Simulation summary

| crystal | space group | functional | net magnetization [Bohr magnetons per atom] |
|---|---|---|---|
| Tl2MoOF5 | I4mm | r2SCAN+U+rVV10 | 0.11 |
| orthorhombic ordered Hf0.5Zr0.5Co | #63 | DFT-r2SCAN | 0.49 |